First-principles data

[r2SCAN+D3(BJ)] orthorhombic AgCu5 intermetallic (Amm2, No. 38), (010) facet, film 6.6 angstroms in thickness: vacuum work function = 4.30 eV
[DFT (PBEsol)] tetragonal europium indium iridium germanide (EuIn2Ir4Ge4) (I-42m, No. 121), (100) facet, film 10.4 angstroms in thickness: vacuum work function = 4.64 eV